Q: What does r2SCAN+rVV10 give for Ag2MnSnTe4 [I-42m, No. 121]?
A: The m_e* (∥ ab) is 0.15 m₀ and the conduction-band effective mass along c is 0.19 m₀.

Q: What does r2SCAN+U give for CrVO4 [C2/m, No. 12]?
A: The m_e*[010] is 1.1 m₀, the electron m* at 26° relative to [101] is 5.2 m₀ and the electron m* at 9° relative to [10−1] is 34 m₀.

Q: What does r2SCAN meta-GGA give for Ba2SrCaO4 [P2/m, No. 10]?
A: The electron m* at 10° relative to [10−1] is 0.43 m₀, the m_e*[010] is 0.64 m₀ and the electron m* at 9° relative to [101] is 0.71 m₀.

Task: estimate the r2SCAN meta-GGA result for Na2Ba4Mo2O11 [Amm2, No. 38].
Answer: a-axis electron effective mass 2.1 m₀, conduction-band effective mass along c 2.2 m₀ and m_e*[010] 2.8 m₀

Q: What does r2SCAN meta-GGA give for SrAl12O19 [P63/mmc]?
A: The m_e* (∥ ab) is 0.42 m₀ and the conduction-band effective mass along c is 0.55 m₀.

Q: What does r2SCAN+rVV10 give for CsZnScS3 [Cmcm, No. 63]?
A: The a-axis electron effective mass is 0.70 m₀, the conduction-band effective mass along c is 0.80 m₀ and the m_e*[010] is 43 m₀.

Task: estimate the r2SCAN+rVV10 result for Mo3Se4S2 [P3m1].
Answer: m_e* (∥ ab) 0.41 m₀

Task: estimate the r2SCAN+U result for orthorhombic YMnO3.
Answer: m_e*[010] 0.70 m₀, a-axis electron effective mass 3.7 m₀ and conduction-band effective mass along c 4.1 m₀

Q: What does r2SCAN+rVV10 give for Cs3Y2NpS6 [C2/m, No. 12]?
A: The m_e*[010] is 0.45 m₀, the a-axis electron effective mass is 0.45 m₀ and the out-of-plane (⊥ ab) electron effective mass m* is 0.60 m₀.

Q: What does r2SCAN+rVV10 give for BaSrMnS3 [Cmcm]?
A: The a-axis electron effective mass is 0.46 m₀, the m_e*[010] is 0.69 m₀ and the conduction-band effective mass along c is 0.87 m₀.

Q: What does r2SCAN meta-GGA give for TiP2O7 [P2_1/c, No. 14]?
A: The m_e*[010] is 2.0 m₀, the electron effective mass at 7° from the a axis is 3.6 m₀ and the electron m* at 7° relative to the a–b plane normal is 8.3 m₀.

Q: What does r2SCAN meta-GGA give for Bi3SbO7 [C222_1, No. 20]?
A: The conduction-band effective mass along c is 0.34 m₀, the m_e*[010] is 0.68 m₀ and the a-axis electron effective mass is 1.2 m₀.

Task: estimate the r2SCAN+rVV10 result for BaAg2SnSe4 [Ama2].
Answer: conduction-band effective mass along c 0.13 m₀, a-axis electron effective mass 0.25 m₀ and m_e*[010] 0.31 m₀

Q: What does r2SCAN+rVV10 give for KLiTiTe3 [P2_1/m, No. 11]?
A: The m_e*[010] is 0.46 m₀, the a-axis electron effective mass is 1.4 m₀ and the out-of-plane (⊥ ab) electron effective mass m* is 28 m₀.

Task: estimate the r2SCAN+U result for LiTi2O4 [C2/m, No. 12].
Answer: m_e*[010] 3.4 m₀, electron effective mass at 7° from the a axis 3.8 m₀ and electron m* at 7° relative to the a–b plane normal 8.1 m₀

Task: estimate the r2SCAN meta-GGA result for Rb2Mg(TeO3)2 [R-3m, No. 166].
Answer: m_e* (∥ ab) 1.6 m₀ and conduction-band effective mass along c 21 m₀